Ge-doped InP (F-43m, 6.1×10²⁰ cm⁻³, 3.12% of P sites substituted), periodic dopants (q = 0), undoped r2SCAN+rVV10 cell
functional: DFT (r2SCAN)
remark: the same calculation in HSE06 missed its lab check
spin-orbit correction to the optical mass of the rigid-band host at equal hole concentration: 7 %

S-doped GaAs (F-43m, 6.9×10²⁰ cm⁻³, 3.12% of As sites substituted), neutral dopants in a periodic supercell, undoped r2SCAN lattice parameters
functional: DFT (r2SCAN)
remark: the same calculation in HSE06 missed its lab check
change in optical m* on switching on spin-orbit coupling for the pristine host in the rigid-band approximation (RBA) at the same n-type carrier density: 0.0 %

P-doped 3C-SiC (F-43m) with 3.12% of the Si sites substituted (1.5×10²¹ cm⁻³), neutral dopants in a periodic supercell, undoped r2SCAN lattice parameters
functional: DFT (r2SCAN)
remark: the same calculation in HSE06 missed its lab check
change in optical m* on switching on spin-orbit coupling for the pristine host in the rigid-band approximation (RBA) at the same n-type carrier density: 0.0 %

Si (Fd-3m) with In on 1.85% of the Si sites (9.2×10²⁰ cm⁻³), periodic array of neutral dopants, at the undoped r2SCAN lattice
functional: DFT (r2SCAN)
remark: the same calculation in HSE06 missed its lab check
spin-orbit correction to the optical mass of the rigid-band host at equal hole concentration: 1 %

Sn-doped InAs (F-43m, 5.6×10²⁰ cm⁻³, 3.12% of In sites substituted), periodic dopants (q = 0), undoped r2SCAN+rVV10 cell
functional: DFT (r2SCAN)
remark: the same calculation in HSE06 missed its lab check
change in optical m* on switching on spin-orbit coupling for the pristine host in the rigid-band approximation (RBA) at the same n-type carrier density: 0.0 %

P-4m2 Si3Ge with 1.9×10²⁰ As atoms/cm³ occupying 1.56% of the Ge positions, ordered alloy, periodically repeated neutral dopants, lattice constants fixed at the undoped r2SCAN values
functional: DFT (r2SCAN)
remark: the same calculation in HSE06 missed its lab check
change in optical m* on switching on spin-orbit coupling for the pristine host in the rigid-band approximation (RBA) at the same n-type carrier density: 0.0 %

β-Ga2O3 (C2/m) with H on 1.11% of the O sites (6.3×10²⁰ cm⁻³), periodic array of neutral dopants, site beside 3 Ga (1 of them tetrahedral), at the undoped r2SCAN lattice, site symmetry m
functional: DFT (r2SCAN)
remark: the same calculation in HSE06 missed its lab check; another form is close in energy, and other methods may prefer it
change in optical m* on switching on spin-orbit coupling for the pristine host in the rigid-band approximation (RBA) at the same n-type carrier density: 0.0 %

As-doped 4H-SiC (P6₃mc, 1.3×10²¹ cm⁻³, 2.78% of Si sites substituted), periodic array of neutral dopants, site beside 4 C (quasi-cubic), at the undoped r2SCAN lattice, site symmetry 3m
functional: DFT (r2SCAN)
remark: the same calculation in HSE06 missed its lab check; another form is close in energy, and other methods may prefer it
change in optical m* on switching on spin-orbit coupling for the pristine host in the rigid-band approximation (RBA) at the same n-type carrier density: 0.0 %

GaAs (F-43m) with Be on 3.12% of the Ga sites (6.9×10²⁰ cm⁻³), periodic array of neutral dopants, at the undoped r2SCAN lattice
functional: DFT (r2SCAN)
remark: the same calculation in HSE06 missed its lab check
spin-orbit correction to the optical mass of the rigid-band host at equal hole concentration: 23 %

P6₃mc phase of GaN with 2.08% of its gallium atoms replaced by zinc (9.2×10²⁰ cm⁻³), neutral dopants in a periodic supercell, undoped r2SCAN lattice parameters
functional: DFT (r2SCAN)
remark: the same calculation in HSE06 missed its lab check
spin-orbit correction to the optical mass of the rigid-band host at equal hole concentration: 0.0 %

InAs (F-43m) with Te on 3.7% of the As sites (6.6×10²⁰ cm⁻³), periodic array of neutral dopants, at the undoped r2SCAN+rVV10 lattice
functional: DFT (r2SCAN)
remark: the same calculation in HSE06 missed its lab check
change in optical m* on switching on spin-orbit coupling for the pristine host in the rigid-band approximation (RBA) at the same n-type carrier density: 0.0 %

heavily doped Ge (Fd-3m) with Sb substituting for 1.56% of the host atoms (6.8×10²⁰ cm⁻³), periodic array of neutral dopants, at the undoped r2SCAN lattice, conduction band edge taken at L
functional: DFT (r2SCAN)
remark: the same calculation in HSE06 missed its lab check
change in optical m* on switching on spin-orbit coupling for the pristine host in the rigid-band approximation (RBA) at the same n-type carrier density: 0.0 %

P-4m2 Si3Ge with 2.5×10²⁰ Bi atoms/cm³ occupying 2.08% of the Ge positions, ordered alloy, periodically repeated neutral dopants, lattice constants fixed at the undoped r2SCAN values
functional: DFT (r2SCAN)
remark: the same calculation in HSE06 missed its lab check
change in optical m* on switching on spin-orbit coupling for the pristine host in the rigid-band approximation (RBA) at the same n-type carrier density: 0.0 %

Te-doped GaN (P63mc, 2.78% of N sites substituted, 1.2×10²¹ cm⁻³), neutral dopants in a periodic supercell, undoped r2SCAN lattice parameters
functional: DFT (r2SCAN)
remark: the same calculation in HSE06 missed its lab check
change in optical m* on switching on spin-orbit coupling for the pristine host in the rigid-band approximation (RBA) at the same n-type carrier density: 0.0 %

Ge-doped GaAs (F-43m, 3.4×10²⁰ cm⁻³, 1.56% of As sites substituted), neutral dopants in a periodic supercell, undoped r2SCAN lattice parameters
functional: DFT (r2SCAN)
remark: the same calculation in HSE06 missed its lab check
spin-orbit correction to the optical mass of the rigid-band host at equal hole concentration: 23 %

S-doped InP (F-43m, 7.3×10²⁰ cm⁻³, 3.7% of P sites substituted), periodic dopants (q = 0), undoped r2SCAN+rVV10 cell
functional: DFT (r2SCAN)
remark: the same calculation in HSE06 missed its lab check
change in optical m* on switching on spin-orbit coupling for the pristine host in the rigid-band approximation (RBA) at the same n-type carrier density: 1 %

P6₃mc phase of GaN with 2.08% of its gallium atoms replaced by tin (9.2×10²⁰ cm⁻³), neutral dopants in a periodic supercell, undoped r2SCAN lattice parameters
functional: DFT (r2SCAN)
remark: the same calculation in HSE06 missed its lab check
change in optical m* on switching on spin-orbit coupling for the pristine host in the rigid-band approximation (RBA) at the same n-type carrier density: 0.0 %

2H-WSe2 (P63/mmc) with Nb on 4.17% of the W sites (6.7×10²⁰ cm⁻³), bulk layered crystal, periodic array of neutral dopants, at the undoped r2SCAN+rVV10 lattice
functional: r2SCAN on r2SCAN+rVV10 geometries
remark: the same calculation in HSE06 missed its lab check
spin-orbit correction to the optical mass of the rigid-band host at equal hole concentration: -11 %

P6₃mc phase of ZnO with 1.39% of its zinc atoms replaced by silicon (5.9×10²⁰ cm⁻³), neutral dopants in a periodic supercell, undoped r2SCAN lattice parameters
functional: DFT (r2SCAN)
remark: the same calculation in HSE06 missed its lab check
change in optical m* on switching on spin-orbit coupling for the pristine host in the rigid-band approximation (RBA) at the same n-type carrier density: 0.0 %

In2O3 (Ia-3) with F on 4.17% of the O sites (1.9×10²¹ cm⁻³), periodic array of neutral dopants, at the undoped r2SCAN lattice
functional: DFT (r2SCAN)
remark: the same calculation in HSE06 missed its lab check
change in optical m* on switching on spin-orbit coupling for the pristine host in the rigid-band approximation (RBA) at the same n-type carrier density: 0.0 %

Ge-doped GaN (P63mc, 2.78% of Ga sites substituted, 1.2×10²¹ cm⁻³), neutral dopants in a periodic supercell, undoped r2SCAN lattice parameters
functional: DFT (r2SCAN)
remark: the same calculation in HSE06 missed its lab check
change in optical m* on switching on spin-orbit coupling for the pristine host in the rigid-band approximation (RBA) at the same n-type carrier density: 0.0 %

Be-doped InP (F-43m, 6.1×10²⁰ cm⁻³, 3.12% of In sites substituted), periodic dopants (q = 0), undoped r2SCAN+rVV10 cell
functional: DFT (r2SCAN)
remark: the same calculation in HSE06 missed its lab check
spin-orbit correction to the optical mass of the rigid-band host at equal hole concentration: 7 %

Cd-doped InAs (F-43m, 5.6×10²⁰ cm⁻³, 3.12% of In sites substituted), periodic dopants (q = 0), undoped r2SCAN+rVV10 cell
functional: DFT (r2SCAN)
remark: the same calculation in HSE06 missed its lab check
spin-orbit correction to the optical mass of the rigid-band host at equal hole concentration: 24 %

Al-doped ZnO (P63mc, 2.78% of Zn sites substituted, 1.2×10²¹ cm⁻³), neutral dopants in a periodic supercell, undoped r2SCAN lattice parameters
functional: DFT (r2SCAN)
remark: the same calculation in HSE06 missed its lab check
change in optical m* on switching on spin-orbit coupling for the pristine host in the rigid-band approximation (RBA) at the same n-type carrier density: 0.0 %